DFT results

Calculations on Cu2BeGeTe4 in #121 (elements: metals) with r2SCAN yield an energy cost of the most favourable interchange of two atoms of different species of -0.01 eV.
Calculations on Cu2HgIn2S5 in #8 with r2SCAN+rVV10 yield an energy cost of the most favourable interchange of two atoms of different species of 0.06 eV.
With r2SCAN, we obtain for ε-Fe5Al8 an energy cost of the most favourable interchange of two atoms of different species of 0.39 eV.
Calculations on Cd3TeS2 in #36 (elements: metals) with r2SCAN+rVV10 yield an energy cost of the most favourable interchange of two atoms of different species of 4.12 eV.
With r2SCAN, we obtain for Fe2CoB2 in #127 an energy cost of the most favourable interchange of two atoms of different species of 0.17 eV.
With r2SCAN, we obtain for B2 LaMg an energy cost of the most favourable interchange of two atoms of different species of 1.08 eV.
Calculations on ZnBeO2 in #122 with HSE06 yield an energy cost of the most favourable interchange of two atoms of different species of 0.97 eV.
With r2SCAN, we obtain for As2TeSe2 in #12 an energy cost of the most favourable interchange of two atoms of different species of 0.71 eV.
Calculations on Cu4CdZnSn2S8 in #5 (elements: metals) with HSE06 yield an energy cost of the most favourable interchange of two atoms of different species of 0.10 eV.
With r2SCAN+rVV10, we obtain for YCu2Te3 in #12 (remark: another defect is cheaper) an energy cost of the most favourable interchange of two atoms of different species of 1.11 eV.
Calculations on U3Co2Si7 in #65 with r2SCAN yield an energy cost of the most favourable interchange of two atoms of different species of 1.88 eV.
Calculations on Cu2GeTe2S in #44 with r2SCAN yield an energy cost of the most favourable interchange of two atoms of different species of 0.45 eV.
With r2SCAN, we obtain for Fe4Ni in Fmmm an energy cost of the most favourable interchange of two atoms of different species of -0.34 eV.
Calculations on Al4GeC4 in #186 with r2SCAN yield an energy cost of the most favourable interchange of two atoms of different species of 0.19 eV.
With r2SCAN, we obtain for YNbN2 in #194 an energy cost of the most favourable interchange of two atoms of different species of 2.35 eV.
With r2SCAN, we obtain for Zr3Al3C5 in #194 an energy cost of the most favourable interchange of two atoms of different species of 3.25 eV.